Computed values

Within GGA-PBEsol, InGaAl2Sb2As2 (Cm, no. 8) is found to have a formation enthalpy of -0.04 eV/atom.